Calculated properties

Y6RhTe2 (P31m), neutral Rh interstitial, 27-atom cell, from the pure elements by HSE (remark: doubtful: it includes the strain energy of another functional's geometry) → defect formation energy -0.51 eV
CaInGe (P6₃/mmc), neutral missing calcium atom (next to 6 Ge), 36-atom cell by GGA-PBEsol → electronic density of states near the Fermi level (within about 0.4 eV) 0.182 states/eV per atom
(1 1 0) YAuCuIn surface (F4̄3m), 7.1 Å film by r²SCAN → vacuum work function 3.81 eV
K₂NaTa₃O₉ (P3̄m1), neutral missing tantalum atom (site 1 of 2), 45-atom cell by GGA-PBEsol → computed largest gap near EF 1.340 eV, computed occupied-unoccupied gap 0.000 eV
(0 1 0) zinc diphosphide surface (Pna2₁), 5.1 Å film by PET-MAD-S 1.6 (machine-learned potential) → surface energy γ 0.93 J/m²
(1 0 0) Ti₂Pd₃ surface (Cmcm), 14.1 Å film by r²SCAN → mean nearest-neighbour distance 2.627 Å, distance between the top and bottom atomic planes of the slab 12.81 Å, shortest nearest-neighbor distance 2.610 Å
Ga8TeSe5S2 (Pm), neutral Te interstitial, 32-atom cell by r2SCAN+D3(BJ)-ATM → computed largest gap near EF 0.944 eV, computed occupied-unoccupied gap 0.944 eV
NaLiSn₂Br₆ (R3), bismuth replacing tin (site 1 of 2), 1 in 6 by r²SCAN → net μ_spin per cell 1 μ_B, largest on-site spin moment 0.414 μ_B
(0 0 1) ZrNiGe surface (Pnma), 7.3 Å film by r²SCAN → electronic density of states near the Fermi level (within about 0.2 eV) 0.766 states/eV per atom
KNa₂Au₃AsP (R3m) by GGA-PBEsol → average volume per atom 23.0 Å³/atom
Mg₃CdZn₂Te₆ (Cm), neutral cadmium-on-magnesium antisite (site 3 of 3), 36-atom cell by r²SCAN → computed largest gap near EF 1.919 eV, computed occupied-unoccupied gap 1.919 eV
(1 1 0) C49 titanium disilicide surface, 6.8 Å film by r²SCAN → mean nearest-neighbour distance 2.454 Å, distance between the top and bottom atomic planes of the slab 5.705 Å, shortest nearest-neighbor distance 2.374 Å